SbScO3 (R3m) | HSE06 hybrid DFT | ρ 4.795 g/cm^3 | mean nearest-neighbor separation 2.008 Å | lattice parameter along the a axis 5.854 Å | lattice parameter c 7.517 Å | average distance from the Sc site to its 6 nearest neighbors 2.144 Å
PdMoGe2Si2 (R-3m) | r2SCAN meta-GGA | ρ 6.674 g/cm^3 | mean nearest-neighbor separation 2.543 Å | lattice parameter along the a axis 3.883 Å | lattice parameter c 23.09 Å | average distance from the Mo site to its 8 nearest neighbors 2.617 Å
PdUGe (P-62m) | DFT (PBEsol) | ρ 12.29 g/cm^3 | mean nearest-neighbor separation 2.731 Å | lattice parameter along the a axis 6.878 Å | lattice parameter c 4.127 Å | average distance from the Ge site to its 12 nearest neighbors 2.978 Å
ordered In0.75Al0.25Sb0.75P0.25 (P3m1) | r2SCAN meta-GGA | ρ 5.092 g/cm^3 | mean nearest-neighbor separation 2.678 Å | lattice parameter along the a axis 4.441 Å | lattice parameter c 14.66 Å | average first-shell bond length around the Sb site 2.755 Å
Pt8Fe (I4/mmm) | r2SCAN meta-GGA | ρ 19.82 g/cm^3 | mean nearest-neighbor separation 2.723 Å | lattice parameter along the a axis 8.329 Å | lattice parameter c 3.904 Å | average distance from the Pt site to its 12 nearest neighbors 2.776 Å
SbAuF6 (R-3) | DFT (PBEsol) | ρ 5.441 g/cm^3 | mean nearest-neighbor separation 1.988 Å | lattice parameter along the a axis 5.346 Å | lattice parameter c 16.00 Å | average distance from the Sb site to its 6 nearest neighbors 1.924 Å
SrAuBi (I41md) | r2SCAN meta-GGA | ρ 8.816 g/cm^3 | mean nearest-neighbor separation 3.031 Å | lattice parameter along the a axis 4.682 Å | lattice parameter c 16.96 Å | minimum nearest-neighbour distance for Au 2.762 Å
Sc3PSe2 (C2/c) | r2SCAN meta-GGA | ρ 4.494 g/cm^3 | mean nearest-neighbor separation 2.643 Å | lattice parameter along the a axis 6.683 Å | unit-cell parameter b 11.48 Å | lattice parameter c 6.628 Å | lattice parameter β (conventional cell) 109.8 degrees
ZnSr4Si3 (Pmm2) | r2SCAN meta-GGA | ρ 3.604 g/cm^3 | mean nearest-neighbor separation 2.902 Å | lattice parameter along the a axis 4.195 Å | unit-cell parameter b 4.713 Å | lattice parameter c 11.65 Å | average distance from the Zn site to its 2 nearest neighbors 2.507 Å
LuCaRbF6 (P-6) | DFT (PBEsol) | ρ 5.703 g/cm^3 | mean nearest-neighbor separation 2.333 Å | lattice parameter along the a axis 6.373 Å | lattice parameter c 3.431 Å | average distance from the Rb site to its 6 nearest neighbors 2.745 Å
Mo7Ir (Fm-3m) | r2SCAN meta-GGA | ρ 11.51 g/cm^3 | mean nearest-neighbor separation 2.803 Å | lattice parameter along the a axis 7.929 Å | average distance from the Mo site to its 12 nearest neighbors 2.803 Å
Lu6P3As2Bi (C2/m) | r2SCAN meta-GGA | ρ 9.009 g/cm^3 | mean nearest-neighbor separation 2.776 Å | lattice parameter along the a axis 17.57 Å | unit-cell parameter b 4.003 Å | lattice parameter c 8.094 Å | lattice parameter β (conventional cell) 103.5 degrees
Si2BGe (C2/m) | r2SCAN meta-GGA (remark: doubtful: a label or description may not fit the structure that was computed) | ρ 3.274 g/cm^3 | mean nearest-neighbor separation 2.182 Å | average distance from the B site to its 4 nearest neighbors 2.083 Å
Y4SeS4 (C2/m) | r2SCAN meta-GGA | ρ 4.264 g/cm^3 | mean nearest-neighbor separation 2.722 Å | lattice parameter along the a axis 13.20 Å | unit-cell parameter b 3.946 Å | lattice parameter c 9.763 Å | lattice parameter β (conventional cell) 120.4 degrees
Nb2SiSTe (P3m1) | r²SCAN+D3(BJ) | ρ 5.982 g/cm^3 | mean nearest-neighbor separation 2.571 Å | lattice parameter along the a axis 3.590 Å | lattice parameter c 9.290 Å | average distance from the Si site to its 6 nearest neighbors 2.502 Å
Ni2PtCo2Cu3 (Fmmm) | DFT (PBEsol) | ρ 11.25 g/cm^3 | mean nearest-neighbor separation 2.510 Å | lattice parameter along the a axis 7.034 Å | unit-cell parameter b 7.166 Å | lattice parameter c 7.273 Å | average distance from the Cu site to its 12 nearest neighbors 2.531 Å
AlGa2Mn6 (C2/m) | r2SCAN meta-GGA | ρ 6.233 g/cm^3 | mean nearest-neighbor separation 2.612 Å | lattice parameter along the a axis 4.998 Å | unit-cell parameter b 13.41 Å | lattice parameter c 4.361 Å | lattice parameter β (conventional cell) 115.3 degrees
ordered PbSe0.8Te0.2 (P-3m1) | DFT (PBEsol) | ρ 6.763 g/cm^3 | mean nearest-neighbor separation 3.009 Å | lattice parameter along the a axis 5.209 Å | lattice parameter c 30.91 Å
SnAg3Pt12 (P4/mmm) | DFT (PBEsol) | ρ 18.68 g/cm^3 | mean nearest-neighbor separation 2.787 Å | lattice parameter along the a axis 3.963 Å | lattice parameter c 15.75 Å | average distance from the Pt site to its 12 nearest neighbors 2.797 Å
MnCdS2 (Cm) | r2SCAN meta-GGA | ρ 4.088 g/cm^3 | mean nearest-neighbor separation 2.444 Å | lattice parameter along the a axis 6.980 Å | unit-cell parameter b 4.067 Å | lattice parameter c 7.016 Å | lattice parameter β (conventional cell) 109.3 degrees
SnO2 (Ama2) | r2SCAN meta-GGA | ρ 3.673 g/cm^3 | mean nearest-neighbor separation 1.945 Å | lattice parameter along the a axis 9.700 Å | unit-cell parameter b 9.749 Å | lattice parameter c 5.765 Å | average distance from the Sn site to its 4 nearest neighbors 1.946 Å; vs observed: SnO2 (cassiterite, P42/mnm): density 6.992 g/cm³ (299 K, X-ray diffraction)
Cu5MgBaP2 (P4/mmm) | DFT (PBEsol) | ρ 6.145 g/cm^3 | mean nearest-neighbor separation 2.471 Å | lattice parameter along the a axis 4.012 Å | lattice parameter c 9.086 Å | average first-shell bond length around the Cu site 2.544 Å
SnSc4AsTe2 (P2/m) | r2SCAN meta-GGA | ρ 5.360 g/cm^3 | mean nearest-neighbor separation 2.832 Å | lattice parameter along the a axis 7.095 Å | unit-cell parameter b 4.072 Å | lattice parameter c 7.135 Å | lattice parameter β (conventional cell) 109.1 degrees
Ir4FeMg2Ge3 (P-4m2) | r2SCAN meta-GGA | ρ 10.80 g/cm^3 | mean nearest-neighbor separation 2.549 Å | lattice parameter along the a axis 3.984 Å | lattice parameter c 10.58 Å | average distance from the Mg site to its 16 nearest neighbors 3.186 Å